First-principles data

α-gallium(III) oxide (R-3c, rhombohedral), yttrium atom occupying a gallium lattice site, neutral; DFT-PBEsol; on-site IFC of Y (softest axis) 14.7 eV/Å²; intermediate principal value of the onsite force-constant tensor Φ_ii of the yttrium atom 23.3 eV/Å²; maximum principal value of the onsite force-constant tensor Φ_ii of the yttrium atom 23.3 eV/Å²
alpha-germanium, substitutional yttrium impurity, charge +1, Y relaxed off the site; DFT-r2SCAN (remark: rough, as an atom is too loosely held to be harmonic; sensitive to a small gap between the defect's levels); on-site IFC of Y (softest axis) 3.8 eV/Å²; intermediate principal value of the onsite force-constant tensor Φ_ii of the yttrium atom 6.2 eV/Å²; maximum principal value of the onsite force-constant tensor Φ_ii of the yttrium atom 13.4 eV/Å²
3C-SiC (F-43m), Y on Si's site, charge -1; DFT-HSE06 (remark: from a small supercell, whose images affect the defect strongly); onsite force constant Φ_ii of the yttrium atom along any direction 22.4 eV/Å²
β-Si3N4 (P63/m), Y on Si's site, charge -1; DFT-PBEsol (remark: its small supercell probably lowers the symmetry); on-site IFC of Y (softest axis) 19.7 eV/Å²; intermediate principal value of the onsite force-constant tensor Φ_ii of the yttrium atom 24.4 eV/Å²; maximum principal value of the onsite force-constant tensor Φ_ii of the yttrium atom 30.3 eV/Å²